DFT results

Crystal; Space group; Functional; Remark; ΔE_mix vs. R32 Cr3Mo3Ge2 and R32 V3Cr3Ge2 [meV atom⁻¹]
Cr6Ge4Mo3V3; #1; HSE06; doubtful: it includes the strain energy of another functional's geometry; -2.327
Cr3Ge2Mo2V; #5; MACE-MPA-0 (machine-learned potential); -; -1.151